Computed values

r2SCAN meta-GGA gives the magnesium metaniobate (10-11) surface (space group P-31m, No. 162) (remark: perhaps lowered by a distortion) a surface energy of 0.63 J/m².